Simulation summary

Within ωB97M-V//ωB97X-D3(BJ), the unimolecular decomposition SnF2(OH)⁻ → F + SnF(OH)⁻ in vacuum (remark: not checked against measurements) is found to have a fragmentation energy at 0 K of 5.67 eV.
Hf(MeCp)2Me(OMe) adsorbed on hydroxylated anatase TiO2(001), with 4.7 terminal OH per nm² (molecular adsorbate, areal density 0.39 nm⁻²) was studied in rev-vdW-DF2//r2SCAN+rVV10 (remark: not checked against measurements; the real surface's reconstruction is left out), where its adsorption energy E_ads (negative = exothermic) equals -1.06 eV.
Within ωB97X-D3(BJ), gaseous IF5 (name: iodine pentafluoride) is found to have a min. I-F distance (centre to ligand) of 1.824 Å, a maximum I–F distance (central atom to ligand) of 1.881 Å, a smallest F–I–F bond angle of 83 ° and a largest ∠F–I–F of 165 °.
a free-standing (100) slab of antipolar orthorhombic (Pbca) Hf0.5Zr0.5O2 with 6 cation layers (indexing cell: 10.0 × 5.2 × 5.1 Å, cation order: alternating Hf/Zr planes, H2O coverage: 2 per 27 Å² cell on each face) was studied in one-shot HSE06 on r2SCAN+rVV10 orbitals and geometries (remark: not checked against measurements; sensitive to the arrangement of H; the k-mesh can miss a band edge), where its EA (bulk band edge, mean of both faces) equals 2.39 eV.
C2H2 on α-cristobalite SiO2(101) with 2.4 trimethylsiloxy and 2.4 OH groups per nm² (molecular adsorbate, areal density 0.61 nm⁻²) was studied in ωB97M-V//r2SCAN+rVV10 (remark: not checked against measurements; one of several forms of this termination; at best metastable, as a reacted form is lower in r2SCAN+rVV10), where its adsorption energy E_ads (negative = exothermic) equals -0.37 eV.
adsorbed S atom (S_ad) on free-standing monolayer 1T-PtS2 was studied in r2SCAN+rVV10, where its thermodynamically stable charge state with the Fermi level at mid-gap equals 0.00 e.
Within r2SCAN ΔSCF on r2SCAN+rVV10 geometries, an N atom (bonded to 2 C, and to Ga of the surface) of intact adsorbed pyridine on bare GaAs (110) substrate (areal coverage of 0.74 per square nanometer) (remark: not checked against measurements; less sure, as electrons probably drifted into a level that the hole pulls down) is found to have a core-level N 1s binding-energy shift (relative to N bonded to 2 C in gaseous pyridine) of 0.23 eV and a final-state (screening) part of the N 1s shift (relative to N bonded to 2 C in gaseous pyridine) of -2.43 eV.
Within PBE0-D3(BJ), the gas-phase reaction Al(N(CH3)2)(C2H5)2 → AlH(C2H5)2 + CH3NCH2 (remark: not checked against measurements) is found to have an enthalpy of reaction at 298 K of 194.4 kJ/mol and an entropy change on reaction at a temperature of 298 K and a pressure of 1 bar of 171 J/(mol K).